When Sc6AsTe3S2 (C2/m) is calculated with r²SCAN, the S quadrupolar coupling magnitude is 1.48 MHz and the highest zero-field quadrupole resonance frequency of the S nuclei is 0.741 MHz.

When C6H12N4OS (P-1) is calculated with r²SCAN+rVV10, the S quadrupolar coupling magnitude is 35.2 MHz and the highest zero-field quadrupole resonance frequency of the S nuclei is 18.2 MHz.

We ran r²SCAN+U on BaCuInF7 (C2/c) and found that its Cu quadrupolar coupling magnitude is 94.1 MHz, its highest zero-field quadrupole resonance frequency of the Cu nuclei is 47.9 MHz, its In-site Vzz is 13.9 ×10²¹ V/m², its EFG asymmetry (In) is 0.69, its In quadrupolar coupling magnitude is 260 MHz and its highest zero-field quadrupole resonance frequency of the In nuclei is 41.6 MHz.

We ran r²SCAN on EuClF (P4/nmm) and found that its Cl quadrupolar coupling magnitude is 3.22 MHz, its highest zero-field quadrupole resonance frequency of the Cl nuclei is 1.61 MHz, its F-site Vzz is 0.44 ×10²¹ V/m² and its EFG asymmetry (F) is 0.00.

We ran r²SCAN on Ba2TiVS6 (P-3m1) and found that its Ti quadrupolar coupling magnitude is 16.9 MHz, its highest zero-field quadrupole resonance frequency of the Ti nuclei is 3.61 MHz, its V-site Vzz is -7.51 ×10²¹ V/m², its EFG asymmetry (V) is 0.07, its V quadrupolar coupling magnitude is 9.45 MHz and its highest zero-field quadrupole resonance frequency of the V nuclei is 2.02 MHz.

When Hf3PtAl3Si2 (P-62m) is calculated with r²SCAN, the Al quadrupolar coupling magnitude is 5.12 MHz, the highest zero-field quadrupole resonance frequency of the Al nuclei is 1.52 MHz, the Si-site Vzz is -2.02 ×10²¹ V/m² and the EFG asymmetry (Si) is 0.00.

When TiPd (P4/mmm) is calculated with r²SCAN, the Pd quadrupolar coupling magnitude is 0.955 MHz and the highest zero-field quadrupole resonance frequency of the Pd nuclei is 0.287 MHz.

When YbFeTeO6 (P-31c) is calculated with r²SCAN+U, the O quadrupolar coupling magnitude is 5.97 MHz and the highest zero-field quadrupole resonance frequency of the O nuclei is 1.66 MHz.

When ScMnP (Pnma) is calculated with r²SCAN, the Mn quadrupolar coupling magnitude is 11.0 MHz, the highest zero-field quadrupole resonance frequency of the Mn nuclei is 3.06 MHz, the P-site Vzz is 1.98 ×10²¹ V/m² and the EFG asymmetry (P) is 0.28.

We ran r²SCAN+rVV10 on RbInP2S7 (C2) and found that its In quadrupolar coupling magnitude is 46.8 MHz, its highest zero-field quadrupole resonance frequency of the In nuclei is 7.69 MHz, its P-site Vzz is 3.32 ×10²¹ V/m² and its EFG asymmetry (P) is 0.22.

We ran r²SCAN on HfZrTi (P6_3/mmc) and found that its Zr quadrupolar coupling magnitude is 19.9 MHz, its highest zero-field quadrupole resonance frequency of the Zr nuclei is 5.97 MHz, its Ti-site Vzz is -0.67 ×10²¹ V/m², its EFG asymmetry (Ti) is 0.00, its Ti quadrupolar coupling magnitude is 4.02 MHz and its highest zero-field quadrupole resonance frequency of the Ti nuclei is 0.861 MHz.

When AcAgOS (P4/nmm) is calculated with r²SCAN, the O quadrupolar coupling magnitude is 0.377 MHz, the highest zero-field quadrupole resonance frequency of the O nuclei is 0.113 MHz, the S-site Vzz is 2.50 ×10²¹ V/m², the EFG asymmetry (S) is 0.00, the S quadrupolar coupling magnitude is 4.20 MHz and the highest zero-field quadrupole resonance frequency of the S nuclei is 2.10 MHz.

We ran r²SCAN on TaNbC (P3m1) and found that its Nb quadrupolar coupling magnitude is 25.4 MHz, its highest zero-field quadrupole resonance frequency of the Nb nuclei is 4.23 MHz and its C-site Vzz is 0.00 ×10²¹ V/m².

When ScMgCu4In2 (P4/mmm) is calculated with r²SCAN, the Mg quadrupolar coupling magnitude is 0.830 MHz, the highest zero-field quadrupole resonance frequency of the Mg nuclei is 0.249 MHz, the Cu-site Vzz is -0.25 ×10²¹ V/m², the EFG asymmetry (Cu) is 0.90, the Cu quadrupolar coupling magnitude is 1.31 MHz and the highest zero-field quadrupole resonance frequency of the Cu nuclei is 0.737 MHz.

When NaCa2InF8 (Pmmm) is calculated with r²SCAN, the Ca quadrupolar coupling magnitude is 1.30 MHz, the highest zero-field quadrupole resonance frequency of the Ca nuclei is 0.273 MHz, the In-site Vzz is 8.27 ×10²¹ V/m², the EFG asymmetry (In) is 0.49, the In quadrupolar coupling magnitude is 154 MHz and the highest zero-field quadrupole resonance frequency of the In nuclei is 25.2 MHz.

We ran r²SCAN on RbCaCdF6 (Imma) and found that its Ca quadrupolar coupling magnitude is 4.50 MHz, its highest zero-field quadrupole resonance frequency of the Ca nuclei is 0.964 MHz, its Cd-site Vzz is -7.13 ×10²¹ V/m² and its EFG asymmetry (Cd) is 0.50.

We ran r²SCAN+U+rVV10 on Na3MoCl6 (P-31c) and found that its Cl quadrupolar coupling magnitude is 19.9 MHz and its highest zero-field quadrupole resonance frequency of the Cl nuclei is 10.0 MHz.

We ran r²SCAN on Ti4Ta2In (C2/m) and found that its In quadrupolar coupling magnitude is 210 MHz and its highest zero-field quadrupole resonance frequency of the In nuclei is 34.9 MHz.

We ran r²SCAN on V3CrAl (C2/m) and found that its Al quadrupolar coupling magnitude is 5.29 MHz and its highest zero-field quadrupole resonance frequency of the Al nuclei is 1.54 MHz.

When U3Ni3Sb4 (I-43d) is calculated with r²SCAN, the Sb quadrupolar coupling magnitude is 179 MHz and the highest zero-field quadrupole resonance frequency of the Sb nuclei is 53.6 MHz.

When Sc3PdGa3Si2 (P-62m) is calculated with r²SCAN, the Pd quadrupolar coupling magnitude is 12.1 MHz, the highest zero-field quadrupole resonance frequency of the Pd nuclei is 3.64 MHz, the Ga-site Vzz is -5.16 ×10²¹ V/m², the EFG asymmetry (Ga) is 0.11, the Ga quadrupolar coupling magnitude is 21.4 MHz and the highest zero-field quadrupole resonance frequency of the Ga nuclei is 10.7 MHz.

We ran r²SCAN+rVV10 on CsLiPbBr4 (P2_1/m) and found that its Li quadrupolar coupling magnitude is 0.026 MHz, its highest zero-field quadrupole resonance frequency of the Li nuclei is 0.013 MHz, its Pb-site Vzz is -14.3 ×10²¹ V/m² and its EFG asymmetry (Pb) is 0.99.

We ran r²SCAN on Ba2Pt3CuSn4 (P-4m2) and found that its Cu quadrupolar coupling magnitude is 4.04 MHz and its highest zero-field quadrupole resonance frequency of the Cu nuclei is 2.02 MHz.

When K2Pt(CN)4I2 (P2_1/c) is calculated with r²SCAN, the I quadrupolar coupling magnitude is 1705 MHz and the highest zero-field quadrupole resonance frequency of the I nuclei is 510 MHz.